Computed values

## tetragonal In<sub>2</sub>BP<sub>3</sub> (I-4m2, #119), Fe<sub>In</sub>, 1 in 10
mBEEF results
remark: doubtful: it includes the strain energy of another functional's geometry
substitutional energy: 0.28 eV

## rhombohedral Cd<sub>4</sub>HgS<sub>3</sub>Se<sub>2</sub> (R3m, #160)
DFT-HSE06 results
computed energy band gap: 1.26 eV

## PdCs₂I₂Cl₄ (100) (I4/mmm), 4.0-Å-thick slab
DFT-HSE06 results
nearest-neighbor distance averaged over all atoms: 2.686 Å
slab thickness between the outermost nuclei: 3.203 Å
shortest interatomic distance: 2.319 Å

## triclinic Li<sub>2</sub>TlMnBr<sub>6</sub> (P-1, #2), neutral V<sub>Br</sub> (site 3 of 3), 30-atom cell
WC results
net magnetic moment of the simulation cell (spin only): 13 μB
maximum atom-resolved spin moment: 4.333 μB

## orthorhombic FeBiO<sub>4</sub> (Cmmm, #65)
r²SCAN+rVV10 results
magnetic moment: 0.82 μB/atom

## cubic Cr<sub>12</sub>Co<sub>3</sub>Ru (Fm-3, #202)
SevenNet-0 (machine-learned potential) results
modulus of rigidity (Hill average): 60.19 GPa
Hill Young's modulus E<sub>H</sub>: 166.5 GPa
highest zone-center phonon frequency of the computed cell: 259.3 1/cm
alloy formation enthalpy from the Pm-3n parent compounds Cr<sub>3</sub>Ru and Cr<sub>3</sub>Co: -1.872 meV/atom
polycrystalline Poisson's ratio ν (Hill average): 0.383
speed of sound (longitudinal, polycrystalline): 6.315 km s⁻¹

## trigonal TaSnS<sub>2</sub>Se<sub>2</sub> (P-3m1, #164), Sb<sub>S</sub>, 1 in 8
DFT-PBEsol results
remark: doubtful: it includes the strain energy of another functional's geometry
substitutional energy: 1.98 eV

## tetragonal K<sub>2</sub>NaZnF<sub>6</sub> (I4/m, #87)
DFT-PBEsol results
cell length a: 5.849 Å
unit-cell parameter c: 8.331 Å

## tetragonal NiTa<sub>2</sub>O<sub>6</sub> (P4<sub>2</sub>/mnm, #136), Mn<sub>Ta</sub>, 1 in 8
HISS results
remark: doubtful
net magnetic moment of the simulation cell (spin only): 10 μB

## CrGa4 (R-3m), W substituting for Cr, 1 in 5
DFT (LDA) results
remark: doubtful: it includes the strain energy of another functional's geometry
substitutional energy: 0.70 eV

## K2BaCd2Te4 (C2/m), (010) surface, 4.6 Å film
SevenNet-0 (machine-learned potential) results
specific surface energy: 0.19 J m-2

## tetragonal Sc<sub>2</sub>SbTe (P4/mmm, #123), (1 1 0) facet, 14.5 Å film
DFT-HSE06 results
E<sub>vac</sub> − E<sub>F</sub>: 3.43 eV